monoclinic Pb6Sn2TeS3Se4 (space group Cm, No. 8); DFT-LDA (remark: doubtful: it includes the strain energy of another functional's geometry); energy of mixing from Pb3SnS2Se2 and Pb3SnTe2Se2 in the R-3m structure 17.26 meV/atom
Pb6Sn2Te3SSe4 (space group Cm); HSE06 hybrid DFT (remark: doubtful: it includes the strain energy of another functional's geometry); energy of mixing from Pb3SnS2Se2 and Pb3SnTe2Se2 in the R-3m structure 4.936 meV/atom